- interstitial H near the interface of amorphous Y2O3 on amorphous SiO2, 5.6 Å into the amorphous Y2O3 from interface 2, bonded to 1 O + 1 Y at charge +1, bonded to 4 Y at charge -2: HSE (remark: one site in one model; one charge is only metastable; the glass itself may hold the carrier; its depth differs with its charge; this method missed its lab check; includes rebonding) vertical charge transition level above the VBM of amorphous Y₂O₃ (charge -2 → -1) 3.23 eV, structural relaxation energy after vertical charging, q = -2 to q = -1 2.16 eV, configuration-coordinate difference ΔQ between the -1 and -2 charge states 7.8 amu^½ Å